DFT results

| Formula | Theory | Remark | Result |
|---|---|---|---|
| Ga on Te's site in free-standing monolayer 2H-MoTe2 | rev-vdW-DF2 | not checked against measurements | E_f^0 referenced to solid gallium and solid tellurium 1.95 eV |
| B_Se point defect in suspended monolayer 2H-MoSe₂ | rev-vdW-DF2 | not checked against measurements | formation energy when neutral (from α-B and solid Se) 3.32 eV |
| Au_Se point defect in suspended monolayer 2H-WSe₂ | HSE06 | a lower bound, as the guest's own compounds aren't counted; not checked against measurements | ΔEf, neutral charge state, W-rich, Au supplied by fcc Au 2.47 eV; ΔEf, neutral charge state, Se-rich, Au supplied by fcc Au 3.44 eV |
| P-for-N substitution in a suspended h-BN monolayer | HSE06 | depends on the cell's size; not checked against measurements | formation energy when neutral (from black P and N2 gas) 4.03 eV |